Calculated properties

In0.1875Al0.3125Ga0.5P/gallium phosphide heterojunction grown on GaP(001); HSE06 + SOC; conduction band offset Ec(GaP) − Ec(In0.1875Al0.3125Ga0.5P) 0.231 eV; valence band offset Ev(In0.1875Al0.3125Ga0.5P) − Ev(GaP) -0.094 eV; theoretical band gap of In0.1875Al0.3125Ga0.5P 2.081 eV; theoretical band gap of GaP 2.218 eV
β-AlGaO3/β-(AlxGa1−x)2O3 (x = 0.375) heterojunction grown on β-Ga2O3(−201); a dielectric-dependent hybrid + SOC; conduction band offset Ec(β-Al0.75Ga1.25O3) − Ec(β-AlGaO3) -0.260 eV; theoretical band gap of β-AlGaO3 6.054 eV; theoretical band gap of β-Al0.75Ga1.25O3 5.731 eV
BaTiO3/LaSc0.25In0.75O3 on BaTiO3(001); a dielectric-dependent hybrid + SOC (remark: this method failed a lab check: barrier for electrons); conduction band offset Ec(LaSc0.25In0.75O3) − Ec(BaTiO3) 2.355 eV
In0.625Al0.375As/In0.5Ga0.5As0.625Sb0.375 on InP(001); HSE06 + SOC; conduction band offset Ec(In0.5Ga0.5As0.625Sb0.375) − Ec(In0.625Al0.375As) -0.165 eV; valence band offset Ev(In0.625Al0.375As) − Ev(In0.5Ga0.5As0.625Sb0.375) -0.605 eV; theoretical band gap of In0.625Al0.375As 1.149 eV; theoretical band gap of In0.5Ga0.5As0.625Sb0.375 0.378 eV
zinc telluride/ZnxMg1−xTe (x = 0.625) heterojunction grown on ZnTe(001); HSE06 + SOC; conduction band offset Ec(Zn0.625Mg0.375Te) − Ec(ZnTe) 0.057 eV; valence band offset Ev(ZnTe) − Ev(Zn0.625Mg0.375Te) 0.233 eV; theoretical band gap of ZnTe 1.989 eV; theoretical band gap of Zn0.625Mg0.375Te 2.279 eV
In0.3125Al0.6875N/In0.1875Al0.8125N on GaN(0001); HSE06 + SOC; conduction band offset Ec(In0.1875Al0.8125N) − Ec(In0.3125Al0.6875N) 0.554 eV; theoretical band gap of In0.3125Al0.6875N 2.908 eV; theoretical band gap of In0.1875Al0.8125N 3.668 eV
potassium niobate/lead metastannate heterojunction grown on KNbO3(001); a dielectric-dependent hybrid + SOC (remark: this method failed a lab check: barrier for electrons); conduction band offset Ec(PbSnO3) − Ec(KNbO3) 0.670 eV
HgxCd1−xS (x = 0.3125)/ZnS1−xTex (x = 0.75) heterojunction grown on InP(001); HSE06 + SOC; conduction band offset Ec(ZnS0.25Te0.75) − Ec(Hg0.3125Cd0.6875S) 1.303 eV; valence band offset Ev(Hg0.3125Cd0.6875S) − Ev(ZnS0.25Te0.75) -0.956 eV; theoretical band gap of Hg0.3125Cd0.6875S 1.474 eV; theoretical band gap of ZnS0.25Te0.75 1.821 eV
strontium zirconate/Sr0.5Ca0.5Zr0.5Hf0.5O3 heterojunction grown on SrZrO3(001); a dielectric-dependent hybrid + SOC (remark: this method failed a lab check: barrier for electrons); conduction band offset Ec(Sr0.5Ca0.5Zr0.5Hf0.5O3) − Ec(SrZrO3) 0.293 eV
Al0.3125Ga0.6875As0.125Sb0.875/In0.625Ga0.375As0.75Sb0.25 on GaSb(001); HSE06 + SOC; conduction band offset Ec(In0.625Ga0.375As0.75Sb0.25) − Ec(Al0.3125Ga0.6875As0.125Sb0.875) -0.899 eV; valence band offset Ev(Al0.3125Ga0.6875As0.125Sb0.875) − Ev(In0.625Ga0.375As0.75Sb0.25) 0.126 eV; theoretical band gap of Al0.3125Ga0.6875As0.125Sb0.875 0.871 eV; theoretical band gap of In0.625Ga0.375As0.75Sb0.25 0.098 eV
MgSe1−xTex (x = 0.1875)/gallium antimonide heterojunction grown on GaSb(110); HSE06 + SOC (remark: this method failed a lab check: barrier for electrons); conduction band offset Ec(GaSb) − Ec(MgSe0.8125Te0.1875) -0.231 eV
indium arsenide/InAs1−xSbx (x = 0.25) heterojunction grown on GaSb(001); HSE06 + SOC; conduction band offset Ec(InAs0.75Sb0.25) − Ec(InAs) 0.070 eV; valence band offset Ev(InAs) − Ev(InAs0.75Sb0.25) -0.273 eV; theoretical band gap of InAs 0.263 eV; theoretical band gap of InAs0.75Sb0.25 0.059 eV
CdxMg1−xSe (x = 0.4375)/MgS0.0625Se0.4375Te0.5 heterojunction grown on CdSe(110); HSE06 + SOC; conduction band offset Ec(MgS0.0625Se0.4375Te0.5) − Ec(Cd0.4375Mg0.5625Se) 0.917 eV; valence band offset Ev(Cd0.4375Mg0.5625Se) − Ev(MgS0.0625Se0.4375Te0.5) -0.327 eV; theoretical band gap of Cd0.4375Mg0.5625Se 2.321 eV; theoretical band gap of MgS0.0625Se0.4375Te0.5 2.911 eV
BaSnxTi1−xO3 (x = 0.5)/lanthanum scandate heterojunction grown on KTaO3(001); a dielectric-dependent hybrid + SOC (remark: this method failed a lab check: barrier for electrons); conduction band offset Ec(LaScO3) − Ec(BaSn0.5Ti0.5O3) 1.487 eV
Al0.25Ga0.75As/Al0.6875Ga0.3125As0.625P0.375 on GaAs(001); HSE06 + SOC; conduction band offset Ec(Al0.6875Ga0.3125As0.625P0.375) − Ec(Al0.25Ga0.75As) -0.096 eV; valence band offset Ev(Al0.25Ga0.75As) − Ev(Al0.6875Ga0.3125As0.625P0.375) 0.379 eV; theoretical band gap of Al0.25Ga0.75As 1.623 eV; theoretical band gap of Al0.6875Ga0.3125As0.625P0.375 1.906 eV
InAs0.3125P0.6875/In0.4375Al0.25Ga0.3125P0.5625Sb0.4375 on InAs0.3125P0.6875(001); HSE06 + SOC; conduction band offset Ec(In0.4375Al0.25Ga0.3125P0.5625Sb0.4375) − Ec(InAs0.3125P0.6875) 0.567 eV; valence band offset Ev(InAs0.3125P0.6875) − Ev(In0.4375Al0.25Ga0.3125P0.5625Sb0.4375) -0.409 eV; theoretical band gap of InAs0.3125P0.6875 1.007 eV; theoretical band gap of In0.4375Al0.25Ga0.3125P0.5625Sb0.4375 1.165 eV
InAs1−xSbx (x = 0.5)/InAs1−xSbx (x = 0.625) heterojunction grown on InP0.375Sb0.625(001); HSE06 + SOC (remark: a layer has next to no gap); conduction band offset Ec(InAs0.375Sb0.625) − Ec(InAs0.5Sb0.5) 0.026 eV; valence band offset Ev(InAs0.5Sb0.5) − Ev(InAs0.375Sb0.625) -0.117 eV; theoretical band gap of InAs0.5Sb0.5 0.069 eV; theoretical band gap of InAs0.375Sb0.625 -0.023 eV
AlxGa1−xAs (x = 0.3125)/In0.25Al0.75As0.6875P0.3125 heterojunction grown on Al0.3125Ga0.6875As(001); HSE06 + SOC; conduction band offset Ec(In0.25Al0.75As0.6875P0.3125) − Ec(Al0.3125Ga0.6875As) -0.106 eV; valence band offset Ev(Al0.3125Ga0.6875As) − Ev(In0.25Al0.75As0.6875P0.3125) 0.316 eV; theoretical band gap of Al0.3125Ga0.6875As 1.713 eV; theoretical band gap of In0.25Al0.75As0.6875P0.3125 1.923 eV
germanium/Hg0.25Zn0.375Mg0.375S heterojunction grown on Ge(110); HSE06 + SOC (remark: this method failed a lab check: barrier for electrons); conduction band offset Ec(Hg0.25Zn0.375Mg0.375S) − Ec(Ge) -0.255 eV
BaTiO3/K0.5Ag0.5Ta0.5Nb0.5O3 on K0.5Ag0.5Ta0.5Nb0.5O3(001); a dielectric-dependent hybrid + SOC (remark: this method failed a lab check: barrier for electrons); conduction band offset Ec(K0.5Ag0.5Ta0.5Nb0.5O3) − Ec(BaTiO3) -0.088 eV
YInO3/Ca0.5Pb0.5ZrO3 on PbHfO3(001); a dielectric-dependent hybrid + SOC (remark: this method failed a lab check: barrier for electrons); conduction band offset Ec(Ca0.5Pb0.5ZrO3) − Ec(YInO3) 0.572 eV
magnesium telluride/CdxMg1−xTe (x = 0.625) heterojunction grown on Hg0.5Cd0.5Te(001); HSE06 + SOC; conduction band offset Ec(Cd0.625Mg0.375Te) − Ec(MgTe) -0.671 eV; valence band offset Ev(MgTe) − Ev(Cd0.625Mg0.375Te) -0.431 eV; theoretical band gap of MgTe 2.930 eV; theoretical band gap of Cd0.625Mg0.375Te 1.828 eV
Ge/Si0.3125Ge0.6875 on Ge(110); HSE06 + SOC; conduction band offset Ec(Si0.3125Ge0.6875) − Ec(Ge) -0.030 eV; valence band offset Ev(Ge) − Ev(Si0.3125Ge0.6875) 0.207 eV; theoretical band gap of Ge 0.716 eV; theoretical band gap of Si0.3125Ge0.6875 0.893 eV
AlSb/InAs on GaSb(001); HSE06 + SOC; conduction band offset Ec(InAs) − Ec(AlSb) -1.388 eV; valence band offset Ev(AlSb) − Ev(InAs) 0.195 eV; theoretical band gap of AlSb 1.456 eV; theoretical band gap of InAs 0.263 eV [measured: the interface of AlSb with InAs: conduction band offset = 1.36 eV (AlSb's edge is the higher, 298 K), valence band offset = 0.13 eV (AlSb's edge is the higher, (001) face)]